wurtzite Al0.67Sc0.33N with Zn on 8.33% of the cation sites and Si on 8.33% of the cation sites (stress-free, one quasi-random Al24Sc16Si4Zn4N48 cell) was studied in DFT (LDA), where its c-axis longitudinal acoustic velocity with piezoelectric stiffening equals 8.18 km/s.
wurtzite AlN with Zn on 12.5% of the cation sites and Ge on 12.5% of the cation sites (stress-free, one quasi-random Al36Zn6Ge6N48 cell) was studied in DFT-PBEsol, where its c-axis longitudinal acoustic velocity with piezoelectric stiffening equals 9.61 km/s.
wurtzite-structure Al$_{0.83}$Sc$_{0.17}$N with 8.33% of its cation sites occupied by La (stress-free, one quasi-random Al36Sc8La4N48 cell) was studied in DFT-PBEsol, where its c-axis longitudinal acoustic velocity with piezoelectric stiffening equals 8.46 km/s.
Within r2SCAN+rVV10, wz-AlN:Zn,Ta with 33.3% Zn and 16.7% Ta as percentages of all cation sites (stress-free, one quasi-random Al24Zn16Ta8N48 cell) (remark: linear only in small strains) is found to have a c-axis longitudinal acoustic velocity with piezoelectric stiffening of 6.79 km/s.
wurtzite AlN with Sc on 50% of the cation sites, with the dopants filling whole columns along c (stress-free, Al24Sc24N48 cell) was studied in r2SCAN+rVV10, where its c-axis longitudinal acoustic velocity with piezoelectric stiffening equals 8.04 km/s.
Within r2SCAN+rVV10, wurtzite-structure ZnO with 25% of its cation sites occupied by Be ((0001) film at -2% biaxial strain, one quasi-random Zn36Be12O48 cell) (remark: not checked against measurements; linear only in small strains) is found to have a c-axis longitudinal acoustic velocity with piezoelectric stiffening of 7.08 km/s.
wurtzite-structure GaN with 16.7% of its cation sites occupied by Sc (stress-free, one quasi-random Ga40Sc8N48 cell) was studied in DFT-HSE06 (remark: not checked against measurements), where its c-axis longitudinal acoustic velocity with piezoelectric stiffening equals 7.64 km/s.
wurtzite GaN with B on 6.25% of the cation sites (stress-free, one quasi-random Ga45B3N48 cell) was studied in r2SCAN+rVV10 (remark: not checked against measurements), where its c-axis longitudinal acoustic velocity with piezoelectric stiffening equals 8.33 km/s.
Within DFT-r2SCAN, wurtzite AlN with an Y cation site fraction of 8.33% and every dopant column along c fully occupied (stress-free, Al44Y4N48 cell) is found to have a c-axis longitudinal acoustic velocity with piezoelectric stiffening of 10.41 km/s.
wurtzite-structure Al$_{0.75}$Sc$_{0.25}$N with 33.3% of its cation sites occupied by Ga (stress-free, one quasi-random Al20Ga16Sc12N48 cell) was studied in DFT-PBEsol, where its c-axis longitudinal acoustic velocity with piezoelectric stiffening equals 8.05 km/s.
Within DFT-PBEsol, wurtzite Al0.75Sc0.25N with Ga on 16.7% of the cation sites ((0001) film at -2% biaxial strain, one quasi-random Al28Sc12Ga8N48 cell) (remark: not checked against measurements) is found to have a c-axis longitudinal acoustic velocity with piezoelectric stiffening of 8.93 km/s.
wurtzite Al0.67Sc0.33N with La on 8.33% of the cation sites ((0001) film at +2% biaxial strain, one quasi-random Al28Sc16La4N48 cell) was studied in r2SCAN+rVV10 (remark: not checked against measurements), where its c-axis longitudinal acoustic velocity with piezoelectric stiffening equals 7.95 km/s.
Within DFT-r2SCAN, wz-GaN:Mg,Nb with 16.7% Mg and 8.33% Nb as percentages of all cation sites (stress-free, one quasi-random Ga36Mg8Nb4N48 cell) (remark: not checked against measurements) is found to have a c-axis longitudinal acoustic velocity with piezoelectric stiffening of 7.61 km/s.
wz-GaN:Zn,Si with 4.17% Zn and 4.17% Si as percentages of all cation sites (stress-free, one quasi-random Ga44Zn2Si2N48 cell) was studied in DFT-HSE06 (remark: not checked against measurements), where its c-axis longitudinal acoustic velocity with piezoelectric stiffening equals 8.23 km/s.
wurtzite-structure AlN with 16.7% of its cation sites occupied by In ((0001) film at -1% biaxial strain, one quasi-random Al40In8N48 cell) was studied in DFT-r2SCAN (remark: not checked against measurements), where its c-axis longitudinal acoustic velocity with piezoelectric stiffening equals 9.76 km/s.
wz-AlN:Zn,Hf with 8.33% Zn and 8.33% Hf as percentages of all cation sites (stress-free, one quasi-random Al40Zn4Hf4N48 cell) was studied in DFT-r2SCAN, where its c-axis longitudinal acoustic velocity with piezoelectric stiffening equals 9.01 km/s.
Within r2SCAN+rVV10, wurtzite-structure GaN with 16.7% of its cation sites occupied by B ((0001) film at +2% biaxial strain, one quasi-random Ga40B8N48 cell) (remark: not checked against measurements) is found to have a c-axis longitudinal acoustic velocity with piezoelectric stiffening of 8.47 km/s.
wurtzite GaN with Mg on 16.7% of the cation sites and Zr on 16.7% of the cation sites ((0001) film at +2% biaxial strain, one quasi-random Ga32Mg8Zr8N48 cell) was studied in r2SCAN+rVV10 (remark: not checked against measurements), where its c-axis longitudinal acoustic velocity with piezoelectric stiffening equals 6.85 km/s.
wz-AlN:Zn,Ti with 8.33% Zn and 8.33% Ti as percentages of all cation sites ((0001) film at +1% biaxial strain, one quasi-random Al40Zn4Ti4N48 cell) was studied in DFT-PBEsol (remark: not checked against measurements), where its c-axis longitudinal acoustic velocity with piezoelectric stiffening equals 9.45 km/s.
wz-AlN:Ga,La with 8.33% Ga and 8.33% La as percentages of all cation sites (stress-free, one quasi-random Al40Ga4La4N48 cell) was studied in r2SCAN+rVV10, where its c-axis longitudinal acoustic velocity with piezoelectric stiffening equals 9.43 km/s.
Within DFT-HSE06, wurtzite-structure Al$_{0.67}$Sc$_{0.33}$N with 2.08% of its cation sites occupied by Gd (stress-free, one quasi-random Al31Sc16GdN48 cell) is found to have a c-axis longitudinal acoustic velocity with piezoelectric stiffening of 8.58 km/s.
wurtzite-structure AlN with 33.3% of its cation sites occupied by Y ((0001) film at +1% biaxial strain, one quasi-random Al32Y16N48 cell) was studied in r2SCAN+rVV10 (remark: not checked against measurements), where its c-axis longitudinal acoustic velocity with piezoelectric stiffening equals 7.98 km/s.
Within DFT-PBEsol, wurtzite-structure Al$_{0.67}$Sc$_{0.33}$N with 16.7% of its cation sites occupied by La ((0001) film at 0% biaxial strain, one quasi-random Al24Sc16La8N48 cell) (remark: not checked against measurements) is found to have a c-axis longitudinal acoustic velocity with piezoelectric stiffening of 7.10 km/s.
oxygen-deficient wurtzite ZnO (2.08% of O sites vacant, no charge compensation) (stress-free, Zn48O47 cell) was studied in r2SCAN+rVV10 (remark: not checked against measurements), where its c-axis longitudinal acoustic velocity with piezoelectric stiffening equals 6.37 km/s.
Within r2SCAN+rVV10, wurtzite Al0.75Sc0.25N with Be on 2.08% of the cation sites and O on 2.08% of the anion sites (stress-free, one quasi-random Al35Sc12BeN47O cell) is found to have a c-axis longitudinal acoustic velocity with piezoelectric stiffening of 9.34 km/s.
Within r2SCAN+rVV10, wurtzite GaN with Ca on 16.7% of the cation sites and Si on 16.7% of the cation sites ((0001) film at +2% biaxial strain, one quasi-random Ga32Ca8Si8N48 cell) (remark: not checked against measurements) is found to have a c-axis longitudinal acoustic velocity with piezoelectric stiffening of 7.48 km/s.
Within DFT-PBEsol, wurtzite-structure Al$_{0.75}$Sc$_{0.25}$N with 16.7% of its cation sites occupied by Y ((0001) film at +1% biaxial strain, one quasi-random Al28Sc12Y8N48 cell) (remark: not checked against measurements) is found to have a c-axis longitudinal acoustic velocity with piezoelectric stiffening of 7.69 km/s.
Within DFT-PBEsol, wz-AlN:Mg,Ta with 25% Mg and 12.5% Ta as percentages of all cation sites (stress-free, one quasi-random Al30Mg12Ta6N48 cell) is found to have a c-axis longitudinal acoustic velocity with piezoelectric stiffening of 7.63 km/s.
wz-AlN:Zn,Hf with 16.7% Zn and 16.7% Hf as percentages of all cation sites (stress-free, one quasi-random Al32Zn8Hf8N48 cell) was studied in r2SCAN+rVV10, where its c-axis longitudinal acoustic velocity with piezoelectric stiffening equals 7.56 km/s.
Within r2SCAN+rVV10, Al$_{0.75}$Sc$_{0.25}$N (wurtzite), O content 6.25% of anion sites, compensating cation vacancies 2.08% of cation sites (stress-free, one quasi-random Al35Sc12N45O3 cell) is found to have a c-axis longitudinal acoustic velocity with piezoelectric stiffening of 9.36 km/s.
Within r2SCAN+rVV10, Ca/O co-substituted wurtzite AlN (4.17% of cation sites Ca, 4.17% of anion sites O) (stress-free, one quasi-random Al46Ca2N46O2 cell) is found to have a c-axis longitudinal acoustic velocity with piezoelectric stiffening of 10.76 km/s.
Within r2SCAN+rVV10, wz-AlN:Ca,Ta with 25% Ca and 12.5% Ta as percentages of all cation sites (stress-free, one quasi-random Al30Ca12Ta6N48 cell) is found to have a c-axis longitudinal acoustic velocity with piezoelectric stiffening of 6.47 km/s.